Simulation summary

[DFT (r2SCAN)] PbZn4S3Se2 (I4mm): density = 5.804 g/cm³, mean distance to the nearest neighbour = 2.462 Å, lattice constant a = 3.548 Å, lattice constant c = 32.87 Å, mean distance from the Zn site to its 6 nearest neighbours = 2.679 Å